r2SCAN+rVV10 gives PdCrTe4 [C2/m] (remark: metallic, and in good metals electrons carry most of the heat) a ratio of bulk modulus to shear modulus of 2.70, a v$_{l}$ of 3.00 km s⁻¹, a shear wave velocity of 1.50 km s⁻¹, an average speed of sound of 1.68 km s⁻¹, a θ$_{D}$ of 170 K and a minimum lattice contribution to the thermal conductivity of 0.39 W/(m K). r2SCAN meta-GGA gives Al$_{3}$Y$_{2}$ [Fdd2, orthorhombic] a Fermi-level density of states of 0.72 per eV per atom. r2SCAN+rVV10 predicts that C$_{15}$H$_{13}$FO$_{3}$S [P-1, triclinic] has an energy separation ΔE to the next valence band of 0.01 eV. r2SCAN+rVV10 predicts that C16H13Cl [P-1] has a volume per atom of 9.7 Å3/atom. r2SCAN meta-GGA gives Sn$_{2}$GaSc$_{6}$ [P-62m, hexagonal] an elastic modulus c$_{11}$ of 141 GPa, an elastic modulus c$_{12}$ of 42.1 GPa, an elastic modulus c$_{13}$ of 50.5 GPa, an elastic modulus c$_{33}$ of 100 GPa and an elastic modulus c$_{44}$ of 51.9 GPa. r2SCAN meta-GGA gives RuFeV$_{2}$Sb$_{2}$ [Pm, monoclinic] an elastic modulus c$_{11}$ of 182 GPa, an elastic modulus c$_{12}$ of 82.4 GPa, an elastic modulus c$_{13}$ of 86.9 GPa, an elastic modulus c$_{22}$ of 181 GPa, an elastic modulus c$_{23}$ of 86.6 GPa and an elastic modulus c$_{33}$ of 178 GPa. r2SCAN meta-GGA predicts that MgPdPt3 [P21/m] has an unscreened plasma frequency of 2.83 eV, a Fermi velocity v$_{F}$ (rms) of 2.42 ×10⁵ m/s, a ρ$_{0λ}$ product of 18.2 ×10⁻¹⁶ Ω m², a minimum unscreened plasma frequency of 2.62 eV, a ħω_p (max) of 2.96 eV and a ρλ product along the best axis of 17.2 ×10⁻¹⁶ Ω m². r2SCAN meta-GGA gives SnIn$_{9}$Mg$_{2}$ [P4/mmm, tetragonal] a mean atoms-in-molecules (AIM) basin volume for Mg of 8.7 Å^3, a mean atoms-in-molecules (AIM) basin volume for In of 28.4 Å^3 and a mean atoms-in-molecules (AIM) basin volume for Sn of 28.3 Å^3. r2SCAN meta-GGA predicts that Zn$_{17}$Sc$_{2}$ [R-3m, rhombohedral] has a volume per atom of 14.9 Å3/atom. r2SCAN meta-GGA gives AgPd$_{3}$Y$_{2}$Ge$_{4}$ [P-4m2, tetragonal] a bulk modulus B$_{0}$ of 117 GPa. r2SCAN meta-GGA gives Ni$_{2}$Y$_{2}$Si$_{2}$C [C2/m, monoclinic] a lightness (L*) of 71, a CIE 1976 a* coordinate of 1, a b* coordinate in CIELAB colour space of 2 and a CIE 1976 a,b chroma of 2. r2SCAN meta-GGA gives In$_{3}$AuCa$_{6}$ [P2$_{1}$/m, monoclinic] a mean atoms-in-molecules (AIM) basin volume for Ca of 16.9 Å^3, a mean atoms-in-molecules (AIM) basin volume for Au of 47.0 Å^3 and a mean atoms-in-molecules (AIM) basin volume for In of 47.8 Å^3. r2SCAN meta-GGA gives LaRhSiN [P4/nmm] a bulk modulus B$_{0}$ of 159 GPa. r2SCAN meta-GGA predicts that Ti2AuSn [P4/mmm] has a Ti-projected spin moment magnitude from a calculation with spin-orbit coupling of 1.06 μ_B. r2SCAN meta-GGA gives Ga$_{2}$CuSc$_{2}$ [C2/m, monoclinic] a bulk modulus B$_{0}$ of 95 GPa. HSE06 hybrid DFT gives Cr$_{5}$LiS$_{8}$ [Cm, monoclinic] a calculated smallest valence-to-conduction band separation at the same k-point of 2.25 eV.